First-principles data

V_O with H and F added, near the amorphous SiO$_{2}$/amorphous InGaZnO$_{4}$ interface, a-SiO$_{2}$ side of interface 1, d = 0.3 Å / HISS (remark: one site in one model; a nearby site is lower; a lower state of another sort isn't counted; not checked against measurements) / passivation energy relative to H$_{2}$ and F$_{2}$ molecular reservoirs (negative = exothermic), E$_{F}$ at midgap of amorphous InGaZnO$_{4}$ -6.12 eV / passivation energy E$_{pass}$ (HF reactant, negative = exothermic) at midgap Fermi level of amorphous InGaZnO$_{4}$ -3.08 eV